DFT results

Formula & Symmetry & System & Method & d_NN(W), bulk, q = 0 [Å] & Lowdin charge of W, bulk defect in charge state 0 [e] & Relaxation volume in the bulk, charge state 0 [Å³] \\
\hline
cubic Si & Fd3̄m & W_i at the core of the undissociated 60° dislocation, Burgers vector 1/2⟨110⟩, line along ⟨110⟩, glide plane (111), core structure: glide set, with a 5/7 ring and its core atoms paired along the line, one defect per 15.4 Å of line & r²SCAN & 2.44 & 0.04 & 2.5 \\